Within r²SCAN, Y6Co2Ru in Immm is found to have a plasma frequency ωp of 1.70 eV, a root mean square (RMS) electron velocity on the Fermi surface of 1.91 ×10⁵ m/s, a bulk resistivity × electron mean free path of 35.2 ×10⁻¹⁶ Ω m², an ωp,min of 1.38 eV, a Drude plasma energy (maximum over directions) of 1.95 eV and a ρλ product along the best axis of 27.2 ×10⁻¹⁶ Ω m². CeFe2H6 in P6/mmm was studied in r²SCAN, where its n(H 1s) per atom summed over filled states equals 1.2 and its H 1s-band center vs. EF (occupied states) equals -6.31 eV. Within r2SCAN+rVV10, Tl6SnBr8 in R-3 is found to have a ⟨q_Bader⟩(Tl) of 0.68 e, a ⟨q_Bader⟩(Sn) of 1.17 e and a ⟨q_Bader⟩(Br) of -0.66 e. MgCoF4 in I4_1md was studied in HSE06, where its size of the largest magnetic moment inside any cobalt atomic sphere equals 2.65 μB. Within r²SCAN, YAl2Ge in P4/mmm is found to have a reflectivity (450 nm) of 67 %, a reflectivity (550 nm) of 65 %, a reflectivity (633 nm) of 65 % and a reflectivity (650 nm) of 66 %. NbNi2TeSe2 in P2_1/m was studied in r2SCAN+rVV10, where its nearest-neighbour bond length d(Ni–Se) equals 2.36 Å, its nearest-neighbour bond length d(Ni–Te) equals 2.50 Å and its nearest-neighbour bond length d(Ni–Nb) equals 2.58 Å. NaMnBr4 in C2/c was studied in r2SCAN+U+rVV10, where its electron effective mass along the a axis equals 1.3 m_e, its electron m* (∥ b) equals 9.7 m_e and its me* (⊥ ab) equals 16 m_e. K2MgSi4O10 in P-1 was studied in r²SCAN, where its convex hull distance ΔE_hull equals 0.0 meV/atom, its cohesion energy equals 5.88 eV per atom and its ρ equals 2.57 g cm⁻³. Within r²SCAN, Ca4PdN2 in Cmcm is found to have a ⟨q_Bader⟩(Ca) of 1.37 e, a ⟨q_Bader⟩(Pd) of -1.51 e and a ⟨q_Bader⟩(N) of -1.99 e. Hf2Ni2AlSb in I-42d was studied in r²SCAN, where its nearest-neighbour bond length d(Hf–Ni) equals 2.54 Å, its nearest-neighbour bond length d(Ni–Al) equals 2.58 Å and its nearest-neighbour bond length d(Ni–Sb) equals 2.60 Å. Rb2KTaSe4 in I-42m was studied in r2SCAN+rVV10, where its electron band mass equals 1.00 m_e. Mg2AuGe in Pmmn was studied in r²SCAN, where its average Bader volume of Mg equals 6.0 Å^3, its average Bader volume of Au equals 31.8 Å^3 and its average Bader volume of Ge equals 28.2 Å^3.